DFT results

Crystal  Space group  System  Method  Computed band gap Eg [eV]
TiPt5  Cmmm  (100) surface, 5.8 Å film  HSE06  0.00
Ru4Rh3Ni(11-20) surface  P-6m2, hexagonal  6.7 Å slab  r2SCAN+rVV10  0.00